1. amorphous SiO2 surface with an OH density of 4.1 nm⁻², bis(1-dimethylamino-2-propoxo)nickel adsorbed, supercell area of 1.45 nm²: r2SCAN+rVV10 (remark: not checked against measurements; one patch of a glass that a learned potential made; the slab has a lower form) molecular adsorption energy (negative if bound) -1.97 eV
2. clean Cu(111) surface, reaction MoO2(acac)2 → MoO2(acac)* + acac* (MoO2(acac)2 = bis(acetylacetonato)dioxomolybdenum), 1.48 nm² surface unit cell, gas-phase pressure of 10 Pa: transition-state theory on r2SCAN+rVV10 (remark: this method missed its lab check on sticking probabilities; a higher saddle may lie on the way; crowded by its periodic images; the saddle may be that of another motion; with estimated vibrations) log10 of the first-order pre-exponential factor for reaction of the adsorbed species in s⁻¹ at 250 °C 11.5, decadic logarithm of the rate coefficient in s⁻¹ for reaction out of the adsorbed state at 250 °C -1.0
3. chlorinated m-HfO2(-111) (2.3 terminal Cl/nm², 6.9 bridging Cl/nm²), reaction Cl* + aniline → NHPh* + HCl, supercell area of 1.31 nm²: ωB97M-V//r2SCAN+rVV10 (remark: not checked against measurements; includes the strain of a crowded layer) ΔE, separated reactants → adsorbed products 0.55 eV, ΔE_rxn (separated reactants → separated products) 0.79 eV, energy required to desorb the gaseous product 0.24 eV
4. NH2/NH-terminated amorphous Si3N4 (4.3 NH2/nm², 4.3 NH/nm²), reaction N-H* + Ru(EtCp)2 → N-Ru(EtCp)* + EtCpH (Ru(EtCp)2 = bis(ethylcyclopentadienyl)ruthenium) at a full inhibitor layer of pinacolborane (bound by HBpin + H* → BC6H12O2* + H2; 1.7 per nm²), less one molecule per cell,, 1.16 nm² surface unit cell, gas-phase pressure of 10 Pa: transition-state theory on r2SCAN+rVV10 (remark: not checked against measurements; its edge-sharing tetrahedra may be unusually reactive; one patch of a glass that a learned potential made; the slab has a lower form; with estimated vibrations) 250 °C desorption rate constant of the gaseous product, as log10(k/s⁻¹) 8.9, base-10 logarithm of the reactive sticking coefficient, 250 °C -19.8
5. TiN(111) capped by 1 ML O in the next-layer N positions, with one in three O bearing H, bis(tert-butylimido)bis(dimethylamido)molybdenum adsorbed, supercell area of 1.62 nm²: transition-state theory on optB88-vdW//r2SCAN+rVV10 (remark: not checked against measurements) Ea(molecular desorption, 250 °C) in the Arrhenius rate law 1.49 eV, decadic logarithm of the molecular desorption rate constant in s⁻¹ at 150 °C 2.6, decadic logarithm of the molecular desorption rate constant in s⁻¹ at 250 °C 6.0, decadic logarithm of the molecular desorption rate constant in s⁻¹ at 350 °C 8.3, decadic logarithm of the molecular desorption rate constant in s⁻¹ at 450 °C 10.0
6. bare Ru(0001), reaction C6H9* + H2O → BuCCH + OH* at a full inhibitor layer of 1-hexyne (bound by BuCCH → C6H9* + ½ H2; 6.3 per nm²), 1.57 nm² cell, gas at 10 Pa: transition-state theory on rev-vdW-DF2//r2SCAN+rVV10 (remark: r2SCAN+rVV10 missed its lab check on layers' densities and losses; other bonds change too) EA (Arrhenius) for volatile product desorption at 250 °C 1.58 eV, 250 °C desorption rate constant of the gaseous product, as log10(k/s⁻¹) 4.9
7. amorphous MoO3, OH coverage 4.1 nm⁻² (native MoOx model), reaction C2H5O* + H2 → EtOH + H* at a full inhibitor layer of ethanol (bound by EtOH + OH* → C2H5O* + H2O; 3.4 per nm²), supercell area of 1.46 nm²: r2SCAN+rVV10 (remark: one patch of a glass that a learned potential made) Bader charge of the reacting O atom at the transition state -1.17 e
8. amorphous WO3 with 4.1 OH/nm² (model of the native oxide on W), tricarbonyl(trimethylenemethane)ruthenium adsorbed on a full inhibitor layer of 3-hexyne (bound by hexyne + H* → C6H11*; 2.7 per nm²), less one molecule per cell,, 1.46 nm² surface unit cell, gas-phase pressure of 10 Pa: transition-state theory on r2SCAN+rVV10 (remark: not checked against measurements; one patch of a glass that a learned potential made; with estimated vibrations) lg θeq for molecular adsorption at 250 °C, with no reactions considered -7.5
9. wz-CoO(0001) with 5.7 bridging OH nm⁻², as a model of the native oxide on cobalt, reaction Si(nPr)(OMe)3 → Si(nPr)(OMe)2* + OMe* (Si(nPr)(OMe)3 = trimethoxy(propyl)silane), 1.40 nm² surface unit cell, gas-phase pressure of 10 Pa: transition-state theory on rev-vdW-DF2//r2SCAN+rVV10 (remark: this method missed its lab check on sticking probabilities; a higher saddle may lie on the way; a lower path may exist; includes a rearrangement of the surface; this method nearly closes the oxide's gap; with estimated vibrations) decadic logarithm of the rate coefficient in s⁻¹ for reaction out of the adsorbed state at 250 °C 6.7
10. clean Pt(111) surface, reaction MoCl5 → MoCl4* + Cl* at a full inhibitor layer of pyridine (bound by pyridine → C5H4N* + ½ H2; 4.2 per nm²), supercell area of 1.67 nm²: r2SCAN+rVV10 Bader charge of the reacting Pt atom at the transition state 0.11 e, Bader charge of the reacting Mo atom at the transition state 1.68 e, Bader charge of the reacting Cl atom at the transition state -0.52 e
11. clean W(110) surface, reaction HfCl4 → HfCl3* + Cl* at a full inhibitor layer of imidazole (bound by imidazole → C3H3N2* + ½ H2; 6.1 per nm²), supercell area of 1.48 nm²: r2SCAN+rVV10 (remark: not checked against measurements; the inhibitors move aside, over an unknown barrier) ETS − E(separated reactants) 0.39 eV, activation barrier from the adsorbed state 1.54 eV, ETS(inhibited) − ETS(uninhibited), each at its best site 3.41 eV, ΔE, separated reactants → adsorbed products 0.35 eV
12. amorphous Ta2O5 surface with an OH density of 4.7 nm⁻², reaction O-H* + Ru(cymene)(chd) → O-Ru(cymene)(chd·H)* (Ru(cymene)(chd) = (1,3-cyclohexadiene)(p-cymene)ruthenium), supercell area of 1.27 nm²: optB88-vdW//r2SCAN+rVV10 (remark: not checked against measurements; one patch of a glass that a learned potential made; other bonds change too; the slab has a lower form) ΔE, separated reactants → adsorbed products -1.40 eV
13. bare Co(0001), reaction MoCl5 → MoCl5* (between the inhibitors) at a full inhibitor layer of ethanol (bound by EtOH → C2H5O* + ½ H2; 5.4 per nm²), 1.47 nm² cell, gas at 10 Pa: transition-state theory on optB88-vdW//r2SCAN+rVV10 (remark: not checked against measurements; from a constrained structure, not a true saddle; its electronic state is in doubt; the adsorbed precursor is ionized, so this holds only at about one per cell; the inhibitors move aside, over an unknown barrier; the top may be a constrained point on the way into the layer; with estimated vibrations) Arrhenius activation energy of the surface reaction starting from the adsorbed state at 400 °C 0.55 eV, decadic logarithm of the rate coefficient in s⁻¹ for reaction out of the adsorbed state at 400 °C 8.0, log10(forward TOF / s⁻¹) at 400 °C, without the back reaction 4.1